A Pb dopant on an In site in InAs (with 25% lead) was studied in PBE, where its calculated gap between filled and empty levels equals 0.000 eV.